Computed values

With r²SCAN+rVV10, we obtain for the reaction O-InEt2* + H2O → O-InEt(OH)* + C2H6 (co-reactant's ligand exchange; following O-H* + InEt3 → O-InEt2* + C2H6; the grafted In is bonded to one O and one OH of the surface) on (101)-oriented alpha-cristobalite SiO₂ with a silanol number of 4.9 OH/nm2 (all single silanols) (1.63 nm² cell) a lower bound on the imaginary barrier frequency ω‡ of 1165 cm-1.